First-principles data

Crystal  System  Theory  Remark  Onset of the O K-edge absorption (where the cross-section reaches 0.25 Mb) [eV]  Centroid of the O K-edge absorption (over 528 to 548 eV) [eV]  Peak energy of the O K-edge absorption (1st of 5 peaks) [eV]  Peak energy of the O K-edge absorption (2nd of 5 peaks) [eV]  Peak energy of the O K-edge absorption (3rd of 5 peaks) [eV]  Peak energy of the O K-edge absorption (4th of 5 peaks) [eV]
a-InGaZnO4  O atom (neighbours Ga at 1.88 Å (which has 4 O), Zn at 2.04 Å (4 O), Zn at 2.04 Å (5 O), In at 2.14 Å (5 O)), defect-free quenched configuration #6, spectral broadening 1 eV, measured ZnO peak used as the energy calibration standard  r²SCAN with half a core hole  such values missed their lab check; a learned potential made the glass  532.40  538.84  535.2  536.4  538.2  539.6